gallium nitride, Li-H pair (Li_{Ga}–H_{i}), charge +1, spin 1, about Cs symmetry, nucleus: Ga with 4 N at 1.93 to 1.95 Å, 1.95 Å from the atom with the most spin, mean of 2 alike, the lower in isotropic coupling's size of 2 such
functional: PBEsol on HSE06 geometries
remark: the isotropic part lacks core polarization
isotropic hf interaction constant a of ⁶⁹Ga: -33.7 MHz
b(⁶⁹Ga) (axial hf term, A∥ = a + 2b): 0.97 MHz

β-Ga2O3 in C2/m, Fe on Ga's site next to Si on Ga's site, charge +1, spin 5/2, on the Ga site with 4 O at a mean 1.84 Å and the Ga site with 6 O at a mean 2.00 Å, about Cs symmetry, nucleus: Ga with 4 O at 1.83 to 1.87 Å, 3.34 Å from the atom with the most spin, mean of 2 alike
functional: PBEsol on HSE06 geometries
remark: the isotropic part lacks core polarization
isotropic hf interaction constant a of ⁶⁹Ga: 7.13 MHz
b(⁶⁹Ga) (axial hf term, A∥ = a + 2b): 0.85 MHz

gallium arsenide, Ir in an interstitial position (Ir_{i}), charge +2, spin 1/2, about Cs symmetry, nucleus: Ga with 4 As at 2.46 to 2.47 Å, 4.14 Å from the atom with the most spin
functional: PBEsol on HSE06 geometries
remark: rough, as it's sensitive to the k-mesh; the isotropic part lacks core polarization
isotropic hf interaction constant a of ⁶⁹Ga: 103 MHz
b(⁶⁹Ga) (axial hf term, A∥ = a + 2b): 5.50 MHz